At the r²SCAN+rVV10 level, the orthorhombic TaB (111)/tetragonal ZnAl2Se4 (100) interface shows a d_min (film–substrate) of 2.02 Å and a dipole potential step across the interface of -1.56 eV. According to r²SCAN+rVV10, P41212 Ti5Si4(001) on P21/c ZrO2(11-1) has a d_min (film–substrate) of 1.85 Å and a dipole potential step across the interface of -0.104 eV. According to r²SCAN+rVV10, R-3m PdCoO2(01-12) on Pnma PbBi2S4(001) has a d_min (film–substrate) of 2.23 Å and a dipole potential step across the interface of 0.276 eV. At the r²SCAN+rVV10 level, I4/mmm MoSi2(001) on Cmcm DyCl3(001) shows a d_min (film–substrate) of 3.16 Å and a dipole potential step across the interface of 0.122 eV. According to r²SCAN+rVV10, the cubic HoTe (100)/cubic ZrO2 (111) interface has a d_min (film–substrate) of 2.21 Å and a dipole potential step across the interface of 0.188 eV. According to r²SCAN+rVV10, the cubic Mo (110)/cubic GaP (110) interface has a d_min (film–substrate) of 2.39 Å and a dipole potential step across the interface of 0.202 eV. At the r²SCAN+rVV10 level, the hexagonal NbN (10-11)/tetragonal NbBO4 (100) interface shows a d_min (film–substrate) of 2.02 Å and a dipole potential step across the interface of -1.40 eV. At the r²SCAN+rVV10 level, the monoclinic CuAl (001)/rhombohedral RbTbS2 (10-14) interface shows a d_min (film–substrate) of 2.25 Å and a dipole potential step across the interface of 1.49 eV. According to r²SCAN+rVV10, the hexagonal Ti5Si3 (0001)/trigonal Ge2Sb2Te5 (0001) interface has a d_min (film–substrate) of 2.76 Å and a dipole potential step across the interface of -1.50 eV. At the r²SCAN+rVV10 level, the orthorhombic ScGe (010)/rhombohedral BaTiO3 (11-20) interface shows a d_min (film–substrate) of 1.96 Å and a dipole potential step across the interface of -0.721 eV. At the r²SCAN+rVV10 level, R-3m LiCoO2(10-14) on P-43m Cu3TaSe4(100) shows a d_min (film–substrate) of 1.85 Å. At the r²SCAN+rVV10 level, Pnma PtSi(011) on P63mc CdSe(10-10) shows a d_min (film–substrate) of 2.34 Å and a dipole potential step across the interface of 0.205 eV. According to r²SCAN+rVV10, the cubic RuAl (100)/tetragonal AgGaS2 (101) interface has a d_min (film–substrate) of 2.24 Å and a dipole potential step across the interface of -0.841 eV. At the r²SCAN+rVV10 level, the cubic Al (100)/monoclinic AlGa3N4 (010) [wurtzite (11-20)] interface, coincidence cell 2 shows a d_min (film–substrate) of 1.89 Å and a dipole potential step across the interface of 0.176 eV. At the r²SCAN+rVV10 level, Pm-3m MgAg(100) on Pca21 ZrO2(100) shows a d_min (film–substrate) of 1.99 Å and a dipole potential step across the interface of -0.327 eV. According to r²SCAN+rVV10, the cubic Au (110)/cubic Bi4Ge3O12 (110) interface, coincidence cell 3 has a d_min (film–substrate) of 2.14 Å and a dipole potential step across the interface of -0.414 eV.